Simulation summary

At the HSE06 level, polar orthorhombic Hf₀.₅Zr₀.₅O₂ doped with 3.12% Sr (cation-site basis) with both compensating (1.56%) and uncompensated (3.12%) vacancies on the O sites (stress-free, one quasi-random Zr16Hf15SrO61 cell, single domain, axis 1 the long one and 3 along the polarization as counted from fluorite) (remark: not checked against measurements) shows a piezoelectric strain constant d33 of -1.5 pm/V, a piezoelectric strain constant d31 of -2.0 pm/V, a piezoelectric strain constant d32 of -1.9 pm/V, a piezoelectric strain constant d15 of 1.1 pm/V, a piezoelectric strain constant d24 of 8.1 pm/V and an effective piezoelectric coefficient d33,f of a clamped film along c of -2.68 pm/V. At the r2SCAN level, polar orthorhombic HfO₂ (No. 29) with Y on 12.5% of cation sites, filling adjacent cation planes perpendicular to the b axis one after another, and compensating vacancies on 3.12% of O sites (stress-free, Hf28Y4O62 cell, single domain, axis 1 the long one and 3 along the polarization as counted from fluorite) (remark: not checked against measurements) shows a piezoelectric strain constant d33 of -1.3 pm/V, a piezoelectric strain constant d31 of -2.4 pm/V, a piezoelectric strain constant d32 of -2.0 pm/V, a piezoelectric strain constant d15 of -1.5 pm/V, a piezoelectric strain constant d24 of 6.5 pm/V and an effective piezoelectric coefficient d33,f of a clamped film along c of -2.63 pm/V. According to r2SCAN, polar Pca2₁ HfO₂ with cation-site fractions of 3.12% Sr and 3.12% Mo (stress-free, one quasi-random Hf30SrMoO64 cell, single domain, axis 1 the long one and 3 along the polarization as counted from fluorite) (remark: not checked against measurements) has a piezoelectric strain constant d33 of -1.7 pm/V, a piezoelectric strain constant d31 of -7.9 pm/V, a piezoelectric strain constant d32 of -1.6 pm/V, a piezoelectric strain constant d15 of -4.9 pm/V, a piezoelectric strain constant d24 of 7.6 pm/V and an effective piezoelectric coefficient d33,f of a clamped film along c of -4.06 pm/V. According to LDA, polar orthorhombic (Pca21) Hf0.5Zr0.5O2 with Ta on 12.5% of the cation sites and N on 6.25% of the anion sites (stress-free, one quasi-random Hf14Zr14Ta4O60N4 cell, single domain, axis 1 the long one and 3 along the polarization as counted from fluorite) (remark: not checked against measurements) has a piezoelectric strain constant d33 of -2.0 pm/V, a piezoelectric strain constant d31 of -1.7 pm/V, a piezoelectric strain constant d32 of -2.1 pm/V, a piezoelectric strain constant d15 of -2.6 pm/V, a piezoelectric strain constant d24 of 8.5 pm/V and an effective piezoelectric coefficient d33,f of a clamped film along c of -3.34 pm/V. At the PBEsol level, polar Pca2₁ HfO₂ with cation-site fractions of 6.25% Al and 3.12% W (stress-free, one quasi-random Hf29Al2WO64 cell, single domain, axis 1 the long one and 3 along the polarization as counted from fluorite) (remark: not checked against measurements; uncertain, as one strain is very soft) shows a piezoelectric strain constant d33 of -2.2 pm/V, a piezoelectric strain constant d31 of -6.1 pm/V, a piezoelectric strain constant d32 of -1.7 pm/V, a piezoelectric strain constant d15 of -5.5 pm/V and a piezoelectric strain constant d24 of 8.5 pm/V. According to r²SCAN+rVV10, w-ZnO:Ca with Ca at 50% of cation sites (stress-free, one quasi-random Zn24Ca24O48 cell, single domain) (remark: this method missed its lab check; uncertain, as one strain is very soft) has a piezoelectric strain constant d33 of 55.5 pm/V, a piezoelectric strain constant d31 of -19.2 pm/V and a piezoelectric strain constant d15 of -4.5 pm/V. According to PBEsol, w-ZnS:Ca with Ca at 4.17% of cation sites (stress-free, one quasi-random Zn46Ca2S48 cell, single domain) (remark: not checked against measurements) has a piezoelectric strain constant d33 of 3.6 pm/V, a piezoelectric strain constant d31 of -2.0 pm/V, a piezoelectric strain constant d15 of -4.5 pm/V and an effective piezoelectric coefficient d33,f of a clamped film along c of 2.13 pm/V. At the HSE06 level, polar Pca2₁ HfO₂ with cation-site fractions of 6.25% Sr and 12.5% Ta (stress-free, one quasi-random Hf26Ta4Sr2O64 cell, single domain, axis 1 the long one and 3 along the polarization as counted from fluorite) (remark: not checked against measurements) shows a piezoelectric strain constant d33 of -1.0 pm/V, a piezoelectric strain constant d31 of -8.6 pm/V, a piezoelectric strain constant d32 of -1.6 pm/V, a piezoelectric strain constant d15 of -5.1 pm/V, a piezoelectric strain constant d24 of 7.4 pm/V and an effective piezoelectric coefficient d33,f of a clamped film along c of -3.29 pm/V.